Calculated properties

cubic cobalt hexafluorozirconate, scandium replacing zirconium (ScZr), site fraction 1/4 / r2SCAN+rVV10 (remark: doubtful: the cells may be in different spin or electronic states, so their differences needn't come from the stated change) / density of states within about 0.4 eV of the Fermi level 0.380 states/eV per atom
ordered InSe0.5S0.5 in R3m, free-standing 2D crystal, number of layers: 2 / r2SCAN+D3(BJ) / electron affinity 4.37 eV
Cu in Fm-3m, (001) surface, 3.6 Å film / GGA-PBE / mean distance to the nearest neighbour 2.503 Å / distance between the film's outermost nuclei 1.723 Å / shortest distance between two atoms 2.503 Å
arsenic selenide in C2/m / PET-OMAD-S+D3(BJ) (machine-learned potential) / energy of formation -0.13 eV/atom; vs lab value: As2Se3 (rhomb): formation enthalpy = -102.5 kJ/mol (298 K)
(11-20) ordered Mg0.5Zn0.5O surface in P3m1, 6.6 Å slab / PBE+D3(BJ) / electron affinity 3.60 eV
(100) YTiSi surface in P4/nmm, 8.1 Å slab / PET-OMat-S (machine-learned potential) / surface energy 1.49 J/m2
CoTiF6 in Fm-3m, neutral Co vacancy, 32-atom cell / r2SCAN+rVV10 (remark: not the ground state) / density of states within about 0.4 eV of the Fermi level 0.257 states/eV per atom / spin polarisation near the Fermi level -99.99 % / net spin moment of the cell 11 μB / largest spin moment on one atom 2.977 μB
TiMoAl6 in P4/mmm, under -1.2% of biaxial strain in the (001) plane / GGA-PBEsol / density of states within about 0.4 eV of the Fermi level 0.344 states/eV per atom
TiVC2 in P4/mmm, (110) surface, 6.3 Å film / DFT-LDA / work function 4.11 eV
theta-Al2Cu in I4/mcm, (100) surface, 9.0 Å film / r²SCAN / work function 4.25 eV
AlBNP in P-6m2, neutral antisite boron on the phosphorus sublattice (BP), 48-atom supercell / r2SCAN+rVV10 / net spin moment of the cell 0.053 μB / largest spin moment on one atom 0.006 μB
Ti2CN in P-1, neutral carbon vacancy defect (VC), 32-atom supercell / GGA-PBEsol / density of states within about 0.4 eV of the Fermi level 0.312 states/eV per atom